| Crystal | Case | Theory | Remark | Result |
|---|---|---|---|---|
| amorphous Ga-Zn oxide (Ga:Zn = 1:5) | O atom (neighbours Zn at 1.91 Å (which has 4 O), Zn at 1.93 Å (4 O), Zn at 1.95 Å (4 O)), defect-free, quenched sample 7, 1 eV broadening, energy scale calibrated to ZnO's measured peak | r²SCAN with half a core hole | not checked against measurements; a learned potential made the glass | peak absorption cross section at the oxygen K edge (1st peak out of 4) 0.79 Mb; maximum cross-section σ<sub>max</sub> of O K-edge absorption peak 2 of 4 0.98 Mb; σ<sub>peak</sub> (O K-edge XAS, peak 3 of 4) 0.92 Mb; O K-edge XAS peak cross-section (peak 4 of 4) 0.44 Mb |
| fluorinated monoclinic HfO<sub>2</sub>(-111) surface at a F coverage of 18.3 nm⁻² | ligand transfer F* + SiFCl3 → Cl* + SiF2Cl2, which hands Cl to a top Hf atom (originally bonded to 5 F and 3 O), surface unit cell of 1.31 nm² | RPBE//r²SCAN+rVV10 | not checked against measurements; other bonds change too; the product has a lower form; the starting site has a lower form; the surface is metastable, as it has a lower form | reaction energy ΔE = E(separated products) − E(separated reactants) 1.11 eV; energy change on desorption of the gaseous product -0.18 eV |